Calculated properties

α-cristobalite SiO2(101) with 4.9 single silanols per nm², band of the bend of OH bonded to Si (mixed with the Si-O stretch of OH bonded to Si; motion of the slab's own bonds; the lower in wavenumber of 2 such; one mode per cell) at the reacting site after the step O-H* + Hf(MeCp)2Me(OMe) → O-Hf(MeCp)Me(OMe)* + MeCpH, 1.6 nm² cell / GGA-PBEsol (remark: not checked against measurements; the product may have lower forms; rough, from few k-points) / sum of the two in-plane components of the infrared intensity per cell 110 km/mol